DFT results

[the Bethe-Salpeter equation (on r2SCAN's bands)] K2LiScP2 (Ibam): BSE binding energy of the lowest singlet exciton = 0.448 eV, singlet–triplet exchange splitting of the lowest exciton = 35.8 meV
[the Bethe-Salpeter equation (on r2SCAN's bands)] ZrHf2Ba3O9 (P-3m1): BSE binding energy of the lowest singlet exciton = 0.408 eV, energy of the first non-dark singlet exciton relative to the lowest singlet = 1 meV, singlet–triplet exchange splitting of the lowest exciton = 90.1 meV
[the Bethe-Salpeter equation (on r2SCAN's bands)] BeLi2Cl4 (I-42m): BSE binding energy of the lowest singlet exciton = 1.222 eV, splitting between the lowest singlet and the lowest bright exciton = 0.000 meV, total oscillator strength density of the lowest-lying bright exciton = 6.94 per nm³, oscillator strength of the first bright exciton along its strongest polarization direction = 20.8 per nm³, singlet–triplet exchange splitting of the lowest exciton = 380.0 meV
[the Bethe-Salpeter equation (on r2SCAN's bands)] (H3O)AlF4 (C2/m), gap: HSE06: BSE binding energy of the lowest singlet exciton = 1.710 eV, splitting between the lowest singlet and the lowest bright exciton = 319 meV, total oscillator strength density of the lowest-lying bright exciton = 2.46 per nm³, oscillator strength of the first bright exciton along its strongest polarization direction = 7.4 per nm³
[the Bethe-Salpeter equation (on r2SCAN's bands)] Be2B2O5 (P2_1): BSE binding energy of the lowest singlet exciton = 1.200 eV, splitting between the lowest singlet and the lowest bright exciton = 0.000 meV, energy of the first non-dark singlet exciton relative to the lowest singlet = 0.000 meV, total oscillator strength density of the lowest-lying bright exciton = 0.18 per nm³, oscillator strength of the first bright exciton along its strongest polarization direction = 0.5 per nm³, singlet–triplet exchange splitting of the lowest exciton = 232.4 meV
[the Bethe-Salpeter equation (on r2SCAN's bands)] ThNa2TeO6 (P2_1), gap: HSE06: BSE binding energy of the lowest singlet exciton = 1.149 eV, singlet–triplet exchange splitting of the lowest exciton = 211.2 meV
[the Bethe-Salpeter equation (on r2SCAN's bands)] LiSiBO4 (I-4): BSE binding energy of the lowest singlet exciton = 1.273 eV, splitting between the lowest singlet and the lowest bright exciton = 0.000 meV, energy of the first non-dark singlet exciton relative to the lowest singlet = 0.000 meV, total oscillator strength density of the lowest-lying bright exciton = 1.33 per nm³, oscillator strength of the first bright exciton along its strongest polarization direction = 2.0 per nm³, singlet–triplet exchange splitting of the lowest exciton = 292.8 meV
[the Bethe-Salpeter equation (on r2SCAN's bands)] TaLi2SbO6 (R3), gap: HSE06: BSE binding energy of the lowest singlet exciton = 0.771 eV, splitting between the lowest singlet and the lowest bright exciton = 275 meV, total oscillator strength density of the lowest-lying bright exciton = 0.65 per nm³, oscillator strength of the first bright exciton along its strongest polarization direction = 1.9 per nm³, singlet–triplet exchange splitting of the lowest exciton = 124.0 meV
[the Bethe-Salpeter equation (on r2SCAN's bands)] pure-silica chabazite (SiO2) (R-3m): BSE binding energy of the lowest singlet exciton = 2.053 eV, energy of the first non-dark singlet exciton relative to the lowest singlet = 667 meV, singlet–triplet exchange splitting of the lowest exciton = 186.3 meV [measured: SiO2 (α-quartz, P3121): exciton binding energy = 0.6 eV (single crystal, approximate, absorption edge minus first exciton peak)]
[the Bethe-Salpeter equation (on r2SCAN's bands)] KNa2VO4 (Pmn21), gap: HSE06: BSE binding energy of the lowest singlet exciton = 3.254 eV, splitting between the lowest singlet and the lowest bright exciton = 326 meV, total oscillator strength density of the lowest-lying bright exciton = 0.23 per nm³, oscillator strength of the first bright exciton along its strongest polarization direction = 0.7 per nm³, singlet–triplet exchange splitting of the lowest exciton = 351.5 meV
[the Bethe-Salpeter equation (on r2SCAN's bands)] LuPbO2F (Pnma), gap: HSE06: BSE binding energy of the lowest singlet exciton = 0.457 eV, splitting between the lowest singlet and the lowest bright exciton = 6 meV, total oscillator strength density of the lowest-lying bright exciton = 3.09 per nm³, oscillator strength of the first bright exciton along its strongest polarization direction = 9.3 per nm³, singlet–triplet exchange splitting of the lowest exciton = 212.0 meV
[the Bethe-Salpeter equation (on r2SCAN's bands)] K2TlScF6 (F-43m): BSE binding energy of the lowest singlet exciton = 1.659 eV, splitting between the lowest singlet and the lowest bright exciton = 0.000 meV, total oscillator strength density of the lowest-lying bright exciton = 12.69 per nm³, oscillator strength of the first bright exciton along its strongest polarization direction = 12.7 per nm³, singlet–triplet exchange splitting of the lowest exciton = 1191.3 meV
[the Bethe-Salpeter equation (on r2SCAN's bands)] wurtzite AlN (P63mc), gap: HSE06: BSE binding energy of the lowest singlet exciton = 0.218 eV, splitting between the lowest singlet and the lowest bright exciton = 0.000 meV, total oscillator strength density of the lowest-lying bright exciton = 0.84 per nm³, singlet–triplet exchange splitting of the lowest exciton = 22.8 meV [measured: exciton binding energy = 58 meV (wurtzite, ellipsometry)]
[the Bethe-Salpeter equation (on r2SCAN's bands)] InSBr (P2_1/c): BSE binding energy of the lowest singlet exciton = 0.306 eV
[the Bethe-Salpeter equation (on r2SCAN's bands)] CuAgCs2O2 (C2/m), gap: HSE06: BSE binding energy of the lowest singlet exciton = 0.684 eV, splitting between the lowest singlet and the lowest bright exciton = 184 meV, singlet–triplet exchange splitting of the lowest exciton = 177.8 meV
[the Bethe-Salpeter equation (on r2SCAN's bands)] NbNa4S2F3 (R3m): BSE binding energy of the lowest singlet exciton = 0.240 eV
[the Bethe-Salpeter equation (on r2SCAN's bands)] NaYC2O6 (R-3c), gap: HSE06: BSE binding energy of the lowest singlet exciton = 2.792 eV, splitting between the lowest singlet and the lowest bright exciton = 1291 meV, total oscillator strength density of the lowest-lying bright exciton = 1.30 per nm³, oscillator strength of the first bright exciton along its strongest polarization direction = 1.9 per nm³, singlet–triplet exchange splitting of the lowest exciton = 272.3 meV
[the Bethe-Salpeter equation (on r2SCAN's bands)] Fr2NaSbCl6 (Fm-3m): BSE binding energy of the lowest singlet exciton = 0.826 eV, splitting between the lowest singlet and the lowest bright exciton = 0.000 meV, energy of the first non-dark singlet exciton relative to the lowest singlet = 0.000 meV, total oscillator strength density of the lowest-lying bright exciton = 2.85 per nm³, oscillator strength of the first bright exciton along its strongest polarization direction = 2.9 per nm³, singlet–triplet exchange splitting of the lowest exciton = 1035.2 meV
[the Bethe-Salpeter equation (on r2SCAN's bands)] CuCsO (Cmcm), gap: HSE06: BSE binding energy of the lowest singlet exciton = 0.608 eV, splitting between the lowest singlet and the lowest bright exciton = 17 meV, total oscillator strength density of the lowest-lying bright exciton = 1.46 per nm³, oscillator strength of the first bright exciton along its strongest polarization direction = 4.4 per nm³, singlet–triplet exchange splitting of the lowest exciton = 99.1 meV
[the Bethe-Salpeter equation (on r2SCAN's bands)] LiBPO4F (Cc), gap: HSE06: BSE binding energy of the lowest singlet exciton = 1.581 eV, splitting between the lowest singlet and the lowest bright exciton = 123 meV, total oscillator strength density of the lowest-lying bright exciton = 0.36 per nm³, oscillator strength of the first bright exciton along its strongest polarization direction = 1.1 per nm³, singlet–triplet exchange splitting of the lowest exciton = 346.5 meV
[the Bethe-Salpeter equation (on r2SCAN's bands)] YF3 (P31c): BSE binding energy of the lowest singlet exciton = 1.675 eV, energy of the first non-dark singlet exciton relative to the lowest singlet = 0.000 meV, singlet–triplet exchange splitting of the lowest exciton = 25.0 meV
[the Bethe-Salpeter equation (on r2SCAN's bands)] NbCs2OBr5 (I4mm), gap: G0W0: BSE binding energy of the lowest singlet exciton = 1.347 eV, splitting between the lowest singlet and the lowest bright exciton = 562 meV, energy of the first non-dark singlet exciton relative to the lowest singlet = 0.000 meV, total oscillator strength density of the lowest-lying bright exciton = 0.58 per nm³, oscillator strength of the first bright exciton along its strongest polarization direction = 0.9 per nm³, singlet–triplet exchange splitting of the lowest exciton = 129.2 meV
[the Bethe-Salpeter equation (on r2SCAN's bands)] quartz-type BPO4, gap: HSE06: BSE binding energy of the lowest singlet exciton = 1.143 eV, singlet–triplet exchange splitting of the lowest exciton = 418.9 meV
[the Bethe-Salpeter equation (on r2SCAN's bands)] LiRaSF (P4/nmm), gap: HSE06: BSE binding energy of the lowest singlet exciton = 0.628 eV, splitting between the lowest singlet and the lowest bright exciton = 176 meV, total oscillator strength density of the lowest-lying bright exciton = 1.41 per nm³, oscillator strength of the first bright exciton along its strongest polarization direction = 2.1 per nm³, singlet–triplet exchange splitting of the lowest exciton = 133.0 meV